Calculated properties

formula	space group	method	remark	result
ZnHfS2O	Cc	LDA	-	orientationally averaged effective hole mass (harmonic average) 0.509 m_0; GH 45.26 GPa; Hill-averaged Young's modulus 121.6 GPa; ω_max(Γ) of the simulation cell 702.4 1/cm; Poisson's ratio (Voigt–Reuss–Hill average) 0.343; vL (polycrystal) 5.393 km s⁻¹
YTeI	P4/nmm	PBEsol	-	orientationally averaged effective hole mass (harmonic average) 0.354 m_0; GH 8.48 GPa; Hill-averaged Young's modulus 24.14 GPa; C11 63.03 GPa; C12 54.40 GPa
CaAg2Se2	P-3m1	LDA	-	orientationally averaged effective hole mass (harmonic average) 0.186 m_0
SrGaAlTe4	P4/nbm	r²SCAN	-	orientationally averaged effective hole mass (harmonic average) 0.554 m_0
InAlO3	R3m	PBEsol+D3(BJ)	doubtful	orientationally averaged effective hole mass (harmonic average) 1.482 m_0
BaZrS3	Cmmm	r²SCAN+SOC	doubtful	orientationally averaged effective hole mass (harmonic average) 0.681 m_0
NaLi3Be2TeS3	Cm	PBEsol	-	orientationally averaged effective hole mass (harmonic average) 0.742 m_0; ω_max(Γ) of the simulation cell 595.5 1/cm
Ca3SnSe4	Pm-3m	r²SCAN	-	orientationally averaged effective hole mass (harmonic average) 0.033 m_0